According to DFT-PBEsol, FrHgCu2S2 in C2/m has a heat of formation of -0.37 eV atom⁻¹. According to optB88-vdW, Hf2Ta3Si4 in P2_1/c (remark: doubtful: it includes the strain energy of another functional's geometry) has a heat of formation of -0.67 eV atom⁻¹. At the DFT-PBEsol level, LiLa2NbO6 in P21/c shows a heat of formation of -3.15 eV atom⁻¹. At the vdW-DF-cx level, CaPd3Ge in Imma (remark: doubtful: it includes the strain energy of another functional's geometry) shows a heat of formation of -0.57 eV atom⁻¹. According to MACE-MPA-0 (machine-learned potential), LAO in P2_1/m has a heat of formation of -3.42 eV atom⁻¹. In the lab, La2Al2O6 (R-3c) shows a formation enthalpy of -3588 kJ/mol (298 K). At the TM level, Au3Cu3Sn2 in Pmmm (remark: doubtful: it includes the strain energy of another functional's geometry) shows a heat of formation of -0.05 eV atom⁻¹. At the TPSS level, HfTiSb in P-62m (remark: doubtful: it includes the strain energy of another functional's geometry) shows a heat of formation of -0.52 eV atom⁻¹. At the DFT-PBEsol level, Ti3Co3Al2 in R32 shows a heat of formation of -0.41 eV atom⁻¹. At the DFT (LDA) level, PtAuF4 in C2/m shows a heat of formation of -0.95 eV atom⁻¹. According to MACE-MPA-0 (machine-learned potential), MnRuSi4 in P4/mmm has a heat of formation of -0.39 eV atom⁻¹. According to AM05, Co2NiPt2 in R3m (remark: doubtful: it includes the strain energy of another functional's geometry) has a heat of formation of 0.12 eV atom⁻¹. At the SevenNet-0+D3(BJ) (machine-learned potential) level, ordered Sc0.5Ga0.5Y3N4 in P3m1 shows a heat of formation of -1.54 eV atom⁻¹.